Simulation summary

| compound | symmetry | system | method | remark | result |
|---|---|---|---|---|---|
| SrCaAu2Al2 | P-3m1 | - | GGA-PBEsol | without LO-TO splitting | top optical phonon 280 cm⁻¹ |
| Nb2VW | Fm-3m | - | GGA-PBEsol | - | lowest optical phonon at the zone centre (negative if imaginary) 180.5 cm⁻¹ |
| LaTaNbIr2 | I-4m2 | - | PET-OMAD-S (machine-learned potential) | - | bulk modulus 157 GPa |
| NaAu3HfTe4 | P-43m | - | r²SCAN | - | volume 31.1 Å³ per atom |
| Sc3Co2Zn | P4/mmm | - | GGA-PBEsol | - | lattice constant a 3.103 Å; lattice constant c 9.789 Å; density 5.605 g/cm³; mean distance to the nearest neighbour 2.692 Å; mean distance from Co to its 8 nearest neighbours 2.672 Å |
| Ca2Y4SO7 | R3m | - | r²SCAN+D3(BJ)-ATM | without LO-TO splitting | top optical phonon 532 cm⁻¹ |
| Ba4SrO5 | I4/m | - | MN15 | - | computed band gap 4.95 eV |
| Al3PAsSb | P3m1 | - | LDA | - | energy of formation -0.36 eV per atom |
| Ga3BN3As | P3m1 | - | r²SCAN | - | volume 12.0 Å³ per atom |
| BaPdSn2 | R-3m | - | HSE | - | energy of formation -0.79 eV per atom |
| Mg2ZnO3 | P3m1 | at 6 GPa | GGA-PBEsol | - | computed smallest direct gap 2.041 eV |
| ScIn2AlN4 | Amm2 | at 4 GPa | r²SCAN | - | longest distance from Sc to its first shell of neighbours 2.093 Å; change in volume -2.440 % |
| zinc-blende SiGe | F-43m | at 1.5 GPa | PET-OMAD-S (machine-learned potential) | - | bulk modulus 83 GPa |
| Cs3In2I5 | C2/m | - | GGA-PBEsol | - | volume 48.4 Å³ per atom |
| Al4CO4 | Cmc21 | +2.25% uniaxial strain along [001] | DD-RSH-CAM | - | computed smallest direct gap 6.680 eV |
| Sr3Zn3BiAs2H3 | R3 | at 7.5 GPa | HSE | - | computed band gap 1.82 eV |
| CSi3 | P-6m2 | - | LDA | - | density of states within about 0.2 eV of the Fermi level 0.163 states/eV per atom |
| MgZn2S2Te | P3m1 | - | GGA-PBEsol | without LO-TO splitting | top optical phonon 338 cm⁻¹ |
| Sn3Si7 | I-4m2 | -0.5% biaxial strain in the (001) plane | SevenNet-0 (machine-learned potential) | without LO-TO splitting | top optical phonon 429 cm⁻¹ |
| Cs2PbBrI3 | Immm | - | PET-MAD-S 1.6 (machine-learned potential) | - | volume 51.7 Å³ per atom |
| Ga4AsPSb2 | I-4 | +0.5% uniaxial strain along [100] | r²SCAN | - | energy relative to the unstrained cell 0.155 meV/atom; uniaxial stress, positive in tension 0.400 GPa |
| NiCu | Pmma | - | r²SCAN | - | density 9.319 g/cm³; mean distance to the nearest neighbour 2.461 Å; lattice constant a 4.084 Å; lattice constant b 2.466 Å; lattice constant c 4.326 Å; mean distance from the Ni site to its 12 nearest neighbours 2.487 Å |
| Ba2TlNbO6 | Fm-3m | - | SCAN+rVV10 | - | mean electron mass 0.33 electron masses |
| Hf2ZrRuN4 | P-6m2 | - | r²SCAN | - | volume 11.4 Å³ per atom |